Computed values

Crystal  System  Method  Remark  F binding energy relative to interstitial F 4.1 Å into a-HfO2, positive if bound, EF at the VBM of a-InGaZn4O7 [eV]  Binding energy (positive if bound) relative to interstitial F 4.1 Å into the amorphous HfO2, Fermi level at mid-gap of amorphous InGaZn4O7 [eV]  Binding energy versus interstitial F 4.1 Å into amorphous HfO2, positive if bound, n-type limit with EF at the a-InGaZn4O7 CBM [eV]
missing O atom with F added, near the boundary of amorphous HfO2 on amorphous InGaZn4O7  at a depth of 0.2 Å in amorphous HfO2 from interface 1  r²SCAN  one site in one model; the defect moves or rebonds away from this site; a lower structure may be missing; not checked against measurements  -1.84  -0.70  -0.70